Calculated properties

- C₂₂H₁₈O₆ (C2, monoclinic): r2SCAN+rVV10 elastic stiffness constant C11 27.9 GPa, elastic stiffness constant C12 8.6 GPa, elastic stiffness constant C13 19.5 GPa, elastic stiffness constant C22 21.8 GPa, elastic stiffness constant C23 5.0 GPa, elastic stiffness constant C33 32.6 GPa
- intermetallic CaYPt₄Sn₂ (P6̄m2, hexagonal): r²SCAN elastic stiffness constant C11 202 GPa, elastic stiffness constant C12 117 GPa, elastic stiffness constant C13 68.8 GPa, elastic stiffness constant C33 146 GPa, elastic stiffness constant C44 47.0 GPa
- C₁₀H₉N₃OS (P1̄, triclinic): r2SCAN+rVV10 elastic stiffness constant C45 -0.1 GPa, elastic stiffness constant C46 0.5 GPa, elastic stiffness constant C56 0.4 GPa
- C₁₁H₁₅ClN₄ (P2₁, monoclinic): r2SCAN+rVV10 elastic stiffness constant C44 3.7 GPa, elastic stiffness constant C55 2.8 GPa, elastic stiffness constant C66 6.4 GPa, elastic stiffness constant C15 0.3 GPa, elastic stiffness constant C25 0.4 GPa, elastic stiffness constant C35 1.0 GPa
- zinc tin selenide (ZnSn₂Se₄) (C2, monoclinic): r2SCAN+rVV10 elastic stiffness constant C44 9.8 GPa, elastic stiffness constant C55 12.2 GPa, elastic stiffness constant C66 20.9 GPa, elastic stiffness constant C15 2.2 GPa, elastic stiffness constant C25 -2.6 GPa, elastic stiffness constant C35 1.0 GPa
- calcium bismuth nickel oxide (Ca₂BiNiO₆) (P2₁/m, monoclinic): r2SCAN+U elastic stiffness constant C44 76.0 GPa, elastic stiffness constant C55 35.7 GPa, elastic stiffness constant C66 54.4 GPa, elastic stiffness constant C15 -1.7 GPa, elastic stiffness constant C25 -8.3 GPa, elastic stiffness constant C35 30.3 GPa
- Na4MoO5 (P-1): r²SCAN elastic stiffness constant C44 38.4 GPa, elastic stiffness constant C55 35.2 GPa, elastic stiffness constant C66 37.2 GPa, elastic stiffness constant C14 -3.0 GPa, elastic stiffness constant C15 -1.5 GPa, elastic stiffness constant C16 -2.1 GPa
- intermetallic LaRuCu (Imma, orthorhombic): r²SCAN elastic stiffness constant C44 42.8 GPa, elastic stiffness constant C55 36.3 GPa, elastic stiffness constant C66 16.0 GPa
- CaYPt2Ga4 (Amm2): r²SCAN elastic stiffness constant C44 36.6 GPa, elastic stiffness constant C55 53.6 GPa, elastic stiffness constant C66 77.9 GPa
- BaRuIrP2 (I-4m2): r²SCAN elastic stiffness constant C11 240 GPa, elastic stiffness constant C12 93.6 GPa, elastic stiffness constant C13 53.0 GPa, elastic stiffness constant C33 129 GPa, elastic stiffness constant C44 31.0 GPa, elastic stiffness constant C66 125 GPa
- ordered LaIn₀.₂Ga₀.₈ (P4/mmm, tetragonal): r²SCAN elastic stiffness constant C11 75.4 GPa, elastic stiffness constant C12 43.1 GPa, elastic stiffness constant C13 47.1 GPa, elastic stiffness constant C33 72.4 GPa, elastic stiffness constant C44 41.5 GPa, elastic stiffness constant C66 43.0 GPa
- calcium gallium oxide (Ca₅Ga₆O₁₄) (Cmc2₁, orthorhombic): r²SCAN elastic stiffness constant C11 180 GPa, elastic stiffness constant C12 71.6 GPa, elastic stiffness constant C13 69.1 GPa, elastic stiffness constant C22 187 GPa, elastic stiffness constant C23 62.1 GPa, elastic stiffness constant C33 181 GPa
- intermetallic Ba₂PdGa₁₀ (I4/mmm, tetragonal): r²SCAN elastic stiffness constant C11 104 GPa, elastic stiffness constant C12 31.9 GPa, elastic stiffness constant C13 44.0 GPa, elastic stiffness constant C33 111 GPa, elastic stiffness constant C44 27.1 GPa, elastic stiffness constant C66 31.9 GPa
- intermetallic Sr₂AuZn (Amm2, orthorhombic): r²SCAN elastic stiffness constant C44 15.2 GPa, elastic stiffness constant C55 17.3 GPa, elastic stiffness constant C66 14.0 GPa
- calcium niobium vanadium oxide (Ca₂NbVO₆) (P1̄, triclinic): r2SCAN+U elastic stiffness constant C24 15.0 GPa, elastic stiffness constant C25 -9.0 GPa, elastic stiffness constant C26 1.6 GPa, elastic stiffness constant C34 8.4 GPa, elastic stiffness constant C35 -4.8 GPa, elastic stiffness constant C36 -16.4 GPa
- intermetallic Sc₈Al₂Sn (C2/m, monoclinic): r²SCAN elastic stiffness constant C11 153 GPa, elastic stiffness constant C12 36.9 GPa, elastic stiffness constant C13 18.4 GPa, elastic stiffness constant C22 129 GPa, elastic stiffness constant C23 33.9 GPa, elastic stiffness constant C33 154 GPa
- intermetallic Mg₃Zn₂Ga (P4/mmm, tetragonal): r²SCAN elastic stiffness constant C11 72.7 GPa, elastic stiffness constant C12 44.7 GPa, elastic stiffness constant C13 51.1 GPa, elastic stiffness constant C33 65.7 GPa, elastic stiffness constant C44 34.6 GPa, elastic stiffness constant C66 41.2 GPa
- FeIr3 (Cmmm): r²SCAN elastic stiffness constant C44 225 GPa, elastic stiffness constant C55 114 GPa, elastic stiffness constant C66 227 GPa
- niobium phosphide (Nb₃P) (P4₂/n, tetragonal): r²SCAN elastic stiffness constant C16 -8.5 GPa
- Bi2Te2S (R3m): r2SCAN+rVV10 elastic stiffness constant C11 76.5 GPa, elastic stiffness constant C12 25.5 GPa, elastic stiffness constant C13 21.3 GPa, elastic stiffness constant C33 36.6 GPa, elastic stiffness constant C44 19.5 GPa, elastic stiffness constant C14 -9.8 GPa
- intermetallic Co₂Rh (C2/m, monoclinic): r²SCAN elastic stiffness constant C46 -6.4 GPa
- CaAg2InS4 (I-42m): r²SCAN elastic stiffness constant C11 120 GPa, elastic stiffness constant C12 63.1 GPa, elastic stiffness constant C13 22.5 GPa, elastic stiffness constant C33 80.1 GPa, elastic stiffness constant C44 6.3 GPa, elastic stiffness constant C66 16.9 GPa
- layered cesium antimony iodide: r2SCAN+rVV10 elastic stiffness constant C11 23.8 GPa, elastic stiffness constant C12 9.4 GPa, elastic stiffness constant C13 9.0 GPa, elastic stiffness constant C33 26.9 GPa, elastic stiffness constant C44 7.4 GPa, elastic stiffness constant C14 1.1 GPa
- FeCrV2O8 (C2/m): r2SCAN+U elastic stiffness constant C46 2.2 GPa